{"formula": "gas-phase dissociation Ga(NEtMe)2⁻ → Ga(NEtMe) + NEtMe⁻", "xc": "ωB97M-V//ωB97X-D3(BJ)", "remark": "not checked against measurements", "ΔE_diss(0 K) [eV]": 2.08}